DFT results

* Ca2WInO6 [Fm-3m], at 8 GPa: DFT (r2SCAN) lattice parameter a 7.954 angstrom, mass per unit volume 6.266 g cm⁻³, mean nearest-neighbour (NN) spacing 2.114 angstrom, shortest bond length from O to its first coordination sphere 1.923 angstrom, maximum distance from O to its first-shell neighbors 2.054 angstrom, relative volume change -4.119 %
* neptunium tribromide (NpBr₃) [P6₃/m], biaxially strained by +1.6% in the (0001) plane: CHGNet 0.3.0 (machine-learned potential) (remark: doubtful: it relaxed to a cell whose proportions differ from the given one's by over 8%) strain energy Es 0.651 meV per atom, average in-plane normal stress (+ tensile, − compressive) 0.176 GPa
* YHf₂N₃ [I4/mmm]: DFT (r2SCAN) mean atomic volume 12.4 Å^3/atom
* CaLa₂CoBi [Imma], biaxially strained by -1% in the (001) plane: SevenNet-l3i5 (machine-learned potential) strain energy Es 0.989 meV per atom, average in-plane normal stress (+ tensile, − compressive) -0.507 GPa